When the reaction HfCl4 → HfCl3* + Cl* at a full inhibitor layer of acetic acid (bound by AcOH + OH* → C2H3O2* + H2O; 5.7 per nm²) on wurtzite CoO(0001) with 5.7 bridging OH per nm² (a model of cobalt's native oxide) (1.40 nm² cell) is calculated with HSE06-D3(BJ)//r2SCAN+rVV10 (remark: not checked against measurements; an unconfirmed saddle), the energy of the transition state with respect to the separated reactants is 0.56 eV, the activation energy from the adsorbed state is 1.12 eV and the shift of the transition-state energy by the inhibitor, inhibited less uninhibited surface, each at its best site is 3.53 eV.

We ran rev-vdW-DF2//r2SCAN+rVV10 on the reaction SiH(NMe2)3 → SiH(NMe2)2* + NMe2* (SiH(NMe2)3 = tris(dimethylamino)silane) at a full inhibitor layer of (dimethylamino)trimethylsilane (bound by SiMe3(NMe2) → SiC5H14N* + ½ H2; 2.0 per nm²) on clean (110) surface of tungsten (in-plane cell area 1.48 nm²) (remark: not checked against measurements; an unconfirmed saddle; other bonds change too; the inhibitors move aside, over an unknown barrier) and found that its energy of the transition state with respect to the separated reactants is 0.97 eV, its activation energy from the adsorbed state is 1.55 eV and its shift of the transition-state energy by the inhibitor, inhibited less uninhibited surface, each at its best site is 2.70 eV.

When the reaction Ru(EtCp)2 → Ru(EtCp)* + EtCp* (Ru(EtCp)2 = bis(ethylcyclopentadienyl)ruthenium) at a full inhibitor layer of butylphosphonic acid (bound by BuPO3H2 → PC4H10O3* + ½ H2; 5.9 per nm²) on clean (110) surface of molybdenum (in-plane cell area 1.54 nm²) is calculated with r2SCAN+rVV10 (remark: not checked against measurements; a structure isn't fully relaxed; a surface atom is drawn up, over an unknown barrier; from a constrained structure, not a true saddle; its electronic state is in doubt), the energy of the transition state with respect to the separated reactants is 8.99 eV, the activation energy from the adsorbed state is 9.54 eV and the shift of the transition-state energy by the inhibitor, inhibited less uninhibited surface, each at its best site is 11.47 eV.

We ran rev-vdW-DF2//r2SCAN+rVV10 on the reaction O-[C3H9Si]* + Mo(NMe2)4 → O-Mo(NMe2)3* + [C3H9Si]NMe2 (Mo(NMe2)4 = tetrakis(dimethylamido)molybdenum) at a full inhibitor layer of (dimethylamino)trimethylsilane (bound by SiMe3(NMe2) + H* → SiC3H9* + C2H7N; 2.8 per nm²) on amorphous SiO2 with 4.1 OH/nm² (in-plane cell area 1.45 nm²) (remark: not checked against measurements; one patch of a glass that a learned potential made; the slab has a lower form) and found that its energy of the transition state with respect to the separated reactants is 2.47 eV, its activation energy from the adsorbed state is 2.89 eV and its reaction energy from the separated reactants to the separated products is 0.18 eV.

When the reaction Ru(EtCp)2 → C14H17Ru* + H* (by C-H scission; Ru(EtCp)2 = bis(ethylcyclopentadienyl)ruthenium) at a full inhibitor layer of methanesulfonic acid (bound by MeSO3H → CH3SO3* + ½ H2; 5.7 per nm²) on clean (0001) surface of ruthenium (in-plane cell area 1.57 nm²) is calculated with rev-vdW-DF2//r2SCAN+rVV10 (remark: not checked against measurements; an inhibitor lifts off the surface, over an unknown barrier; includes a rearrangement of the surface; the inhibitors move aside, over an unknown barrier), the energy of the transition state with respect to the separated reactants is 1.36 eV, the activation energy from the adsorbed state is 2.04 eV and the shift of the transition-state energy by the inhibitor, inhibited less uninhibited surface, each at its best site is 3.19 eV.

We ran r2SCAN+rVV10 on the reaction BH3(g) → BH2* + H* (dissociative adsorption; BH2 goes to the Sb atom and H to the Si atom) at the two atoms of one dimer (bare Si and bare Sb) on clean (001) surface of silicon with 2×1 periodicity (in-plane supercell area 2.36 nm²) (remark: this method missed its lab check on barriers; a higher saddle may lie on the way) and found that its E_TS − E(separated reactants) is -0.62 eV.

We ran RPBE//r2SCAN+rVV10 on the reaction GaCl3 → GaCl2* + Cl* on bare TiN(100) (1.16 nm² cell) (remark: r2SCAN+rVV10 missed its lab check on barriers; a higher saddle may lie on the way; other bonds change too; the saddle may be that of another motion) and found that its energy of the transition state with respect to the separated reactants is -1.40 eV.

When the reaction Al-O + NH3 → Al-NH2 + H-O of one molecule with one Al-O bond in a-HfAl2O5 (attack at the Al of one AlO5 unit, 1.85 Å bond taken as typical, leaving O shared by 3 Al at 100° and 131° to this bond) is calculated with r2SCAN+rVV10 (remark: barely checked against measurements; a learned potential made the glass; other bonds change too; probably about 0.2 eV too low, to judge by coupled cluster on molecules; the search is unsure in glasses with a metal), the reaction barrier measured from the free molecule and the empty glass is 2.56 eV.

When the reaction GaCH3(g) + NH2* → NH(GaH(CH3))* (insertion in a surface bond) at a surface Al atom on otherwise H-covered AlN(0001) (H on three top atoms in four, a neighbouring Al bears H, 1.00 nm² cell) is calculated with HSE06-D3(BJ)//r2SCAN+rVV10 (remark: not checked against measurements; a higher saddle may lie on the way; the surface rearranged as it relaxed), the E_TS − E(separated reactants) is 0.00 eV and the ΔE‡_rev is 2.27 eV.

When the reaction Si-CH3 + NH3 → Si-NH2 + CH4 of one molecule with one Si-CH3 bond in Si36N22C28H54 model of a-SiCN:H at 39 at% H (site selected as typical, Si–C distance 1.87 Å, first shell of 1 N and 3 C for the attacked Si, 3 H and 1 Si for the leaving C, Si–C–neighbor angles 105°, 113°, 116°) is calculated with r2SCAN on r2SCAN+rVV10 geometries (remark: barely checked against measurements; the glass is a bond-switching model; probably about 0.2 eV too low, to judge by coupled cluster on molecules), the reaction barrier measured from the free molecule and the empty glass is 2.49 eV and the ΔE‡ relative to the molecule's lowest minimum beside the bond is 0.87 eV.

When the reaction O-[C3H9Si]* + Ru(EtCp)2 → O-Ru(EtCp)* + [C3H9Si]EtCp (Ru(EtCp)2 = bis(ethylcyclopentadienyl)ruthenium) at a full inhibitor layer of (dimethylamino)trimethylsilane (bound by SiMe3(NMe2) + H* → SiC3H9* + C2H7N; 2.0 per nm²), less one molecule per cell, on β-Si3N4(0001) surface with OH and NH densities of 6.0 and 6.0 nm⁻², respectively (in-plane cell area 1.50 nm²) is calculated with HSE06-D3(BJ)//r2SCAN+rVV10 (remark: not checked against measurements; from a constrained structure, not a true saddle; the slab has a lower form), the energy of the transition state with respect to the separated reactants is 4.82 eV and the activation energy from the adsorbed state is 5.99 eV.

We ran optB88-vdW//r2SCAN+rVV10 on the reaction Hf(NMe2)4 → Hf(NMe2)3* + NMe2* (Hf(NMe2)4 = tetrakis(dimethylamido)hafnium) at a full inhibitor layer of acetic acid (bound by AcOH → C2H3O2* + ½ H2; 6.8 per nm²) on bare Co(0001) (1.47 nm² cell) (remark: not checked against measurements; a structure isn't fully relaxed; from a constrained structure, not a true saddle; the inhibitors move aside, over an unknown barrier) and found that its energy of the transition state with respect to the separated reactants is 2.59 eV and its activation energy from the adsorbed state is 3.40 eV.

When the reaction [C2H3O2]* + Ru(tmm)(CO)3 → [C2H3O2]Ru(tmm)(CO)2* + CO (Ru(tmm)(CO)3 = tricarbonyl(trimethylenemethane)ruthenium) at a full inhibitor layer of acetic acid (bound by AcOH + OH* → C2H3O2* + H2O; 5.6 per nm²) on Cu2O(100) with bridging OH at an areal density of 5.6/nm², standing in for copper's native oxide (in-plane cell area 1.43 nm²) is calculated with HSE06-D3(BJ)//r2SCAN+rVV10 (remark: not checked against measurements; an unconfirmed saddle), the energy of the transition state with respect to the separated reactants is 1.28 eV and the activation energy from the adsorbed state is 1.72 eV.

When the reaction Si-N + CH3OH → Si-OCH3 + H-N of one molecule with one Si-N bond in hydrogenated amorphous silicon nitride (SiN:H) with 20% H (modelled as Si44N62H26) (at one 1.79 Å bond picked for a low transition state, with the attacked Si bonded to 1 H and 3 N, and the leaving N to 1 H and 2 Si at angles of 119° and 126° to the bond) is calculated with r2SCAN on r2SCAN+rVV10 geometries (remark: barely checked against measurements; the glass is a bond-switching model; probably about 0.2 eV too low, to judge by coupled cluster on molecules; includes a lasting rearrangement of the glass), the reaction barrier measured from the free molecule and the empty glass is 0.52 eV.

We ran rev-vdW-DF2//r2SCAN+rVV10 on the reaction HfCp(NMe2)3 → Hf(C5H5)(NMe2)2* + NMe2* (HfCp(NMe2)3 = (cyclopentadienyl)tris(dimethylamido)hafnium) at a full inhibitor layer of benzotriazole (bound by benzotriazole → C6H4N3* + ½ H2; 4.7 per nm²), less one molecule per cell, on clean (111) surface of copper (in-plane cell area 1.48 nm²) (remark: not checked against measurements; a surface atom is drawn up, over an unknown barrier; from a constrained structure, not a true saddle; the inhibitors move aside, over an unknown barrier) and found that its energy of the transition state with respect to the separated reactants is 2.30 eV, its activation energy from the adsorbed state is 2.98 eV and its shift of the transition-state energy by the inhibitor, inhibited less uninhibited surface, each at its best site is 2.50 eV.

We ran rev-vdW-DF2//r2SCAN+rVV10 on the reaction O-[C4H11Si]* + MoCl5 → O-MoCl4* + [C4H11Si]Cl at a full inhibitor layer of butylsilane (bound by SiH3(nBu) + H* → SiC4H11* + H2; 2.7 per nm²) on amorphous Al2O3 with 7.2 OH/nm² (in-plane cell area 1.11 nm²) (remark: not checked against measurements; an unconfirmed saddle; one patch of a glass that a learned potential made; the slab has a lower form) and found that its energy of the transition state with respect to the separated reactants is -0.28 eV and its activation energy from the adsorbed state is 0.60 eV.

When the etch step (*Si)3SiF + Cl(g) → (*Si)2SiClF + *Si• (Cl• breaking the Si-Si back bond) on Si(111) covered by 1 ML F (one per top Si atom) (1.15 nm² slab cell) is calculated with HSE06-D3(BJ)//r2SCAN+rVV10 (remark: this method missed its lab check on barriers; a barrierless path may exist; its electronic state is in doubt; semilocal DFT tends to lower or remove radicals' barriers; the saddle may be that of another motion; without the halogen atom's spin-orbit coupling), the E_TS − E_separated reactants is -0.91 eV.

We ran ωB97M-V//r2SCAN+rVV10 on the reaction O-H* + HfCp(NMe2)3 → O-Hf(C5H5)(NMe2)2* + HNMe2 (HfCp(NMe2)3 = (cyclopentadienyl)tris(dimethylamido)hafnium) at a full inhibitor layer of isopropanol (bound by iPrOH + OH* → C3H7O* + H2O; 5.0 per nm²) on amorphous HfO2 with 6.7 OH per nm² (1.19 nm² cell) (remark: not checked against measurements; a surface atom is drawn up, over an unknown barrier; from a constrained structure, not a true saddle; one patch of a glass that a learned potential made) and found that its energy of the transition state with respect to the separated reactants is 5.77 eV, its activation energy from the adsorbed state is 6.66 eV and its shift of the transition-state energy by the inhibitor, inhibited less uninhibited surface, each at its best site is 7.58 eV.

We ran r2SCAN on r2SCAN+rVV10 geometries on the reaction Si-O + HF → Si-F + H-O of one molecule with one Si-O bond in a-SiO_x with x = 1.75 (simulation cell: Si40O70) (lowest value found among bonds of this type) (remark: barely checked against measurements; the glass is a bond-switching model; probably about 0.2 eV too low, to judge by coupled cluster on molecules) and found that its reaction barrier measured from the free molecule and the empty glass is 0.30 eV.

We ran rev-vdW-DF2 on r2SCAN+rVV10 geometries on the reaction Mg-O + H2O → Mg-OH + H-O of one molecule with one Mg-O bond in a-MgSiO3 (at one 3.04 Å bond picked as typical, with the attacked Mg bonded to 5 O, and the leaving O to 2 Si at angles of 77° and 149° to the bond) (remark: barely checked against measurements; a learned potential made the glass; other bonds change too; probably about 0.2 eV too low, to judge by coupled cluster on molecules; the search is unsure in glasses with a metal; the attacked bond doesn't fully break; counted from a lower form of the glass) and found that its reaction barrier measured from the free molecule and the empty glass is 0.87 eV.

We ran r2SCAN+rVV10 on the reaction Hf-O + H2O → Hf-OH + H-O of one molecule with one Hf-O bond in amorphous Hf2Si2O5N2 (at one 2.11 Å bond picked as typical, with the attacked Hf bonded to 4 O and 2 N, and the leaving O to 1 Si and 2 Hf at angles of 97° and 100° to the bond) (remark: barely checked against measurements; a learned potential made the glass; other bonds change too; probably about 0.2 eV too low, to judge by coupled cluster on molecules; the search is unsure in glasses with a metal; the attacked bond doesn't fully break; a higher saddle may lie on the way) and found that its reaction barrier measured from the free molecule and the empty glass is 1.10 eV.

We ran optB88-vdW//r2SCAN+rVV10 on the reaction O-H* + HfCl4 → O-HfCl3* + HCl at a full inhibitor layer of (dimethylamino)trimethylsilane (bound by SiMe3(NMe2) + H* → SiC3H9* + C2H7N; 3.9 per nm²) on amorphous Ta2O5 with 4.7 OH/nm² (in-plane cell area 1.27 nm²) (remark: not checked against measurements; a higher saddle may lie on the way; an unconfirmed saddle; one patch of a glass that a learned potential made; the slab has a lower form) and found that its energy of the transition state with respect to the separated reactants is 2.52 eV, its activation energy from the adsorbed state is 3.12 eV and its shift of the transition-state energy by the inhibitor, inhibited less uninhibited surface, each at its best site is 3.85 eV.

When the reaction Ru(tmm)(CO)3 → Ru(tmm)(CO)2* + CO (Ru(tmm)(CO)3 = tricarbonyl(trimethylenemethane)ruthenium) at a full inhibitor layer of (dimethylamino)trimethylsilane (bound by SiMe3(NMe2) + H* → SiC3H9* + C2H7N; 2.5 per nm²), less one molecule per cell, on amorphous Si2N2O (1.7 NH2/nm², 3.4 OH/nm², 3.4 NH/nm²) (in-plane cell area 1.18 nm²) is calculated with r2SCAN+rVV10 (remark: not checked against measurements; its edge-sharing tetrahedra may be unusually reactive; one patch of a glass that a learned potential made; the slab has a lower form), the energy of the transition state with respect to the separated reactants is 1.28 eV, the activation energy from the adsorbed state is 1.91 eV, the shift of the transition-state energy by the inhibitor, inhibited less uninhibited surface, each at its best site is 0.32 eV, the reaction energy before product desorption, relative to the separated reactants is 0.72 eV and the reaction energy from the separated reactants to the separated products is 1.01 eV.

We ran HSE06-D3(BJ)//r2SCAN+rVV10 on the reaction [C6H5N]H* + HfCl4 → [C6H5N]HfCl3* + HCl at a full inhibitor layer of aniline (bound by aniline + OH* → C6H6N* + H2O; 2.3 per nm²), less one molecule per cell, on hydroxylated (-111) surface of monoclinic ZrO2, with 4.5 bridging OH groups per nm² (in-plane cell area 1.33 nm²) (remark: not checked against measurements; a higher saddle may lie on the way; from a constrained structure, not a true saddle) and found that its energy of the transition state with respect to the separated reactants is -1.69 eV and its activation energy from the adsorbed state is 1.59 eV.